{"compound": "α-cristobalite SiO2(101) with 4.9 single silanols per nm²", "system": "surface O atom (bonded to H and Si, and to Al of the adsorbate; 0.1 Å below the adsorbate-free surface's top heavy atom) beside the adsorbed product of the step O-AlEt2* + H2O → O-AlEt(OH)* + C2H6 (earlier: AlEt3 monomer binds at O-H and loses Et as C2H6), coverage 0.61 per nm²", "method": "HSE06 ΔSCF on r²SCAN+rVV10 geometries", "remark": "its lab check passed, but had no case like this; the product may have lower forms", "core-level O 1s binding energy (from the vacuum level of the adsorbate-free surface, calibrated to one measured line) [eV]": 539.99, "core-level O 1s binding-energy shift (relative to the substrate's own line) [eV]": 2.04}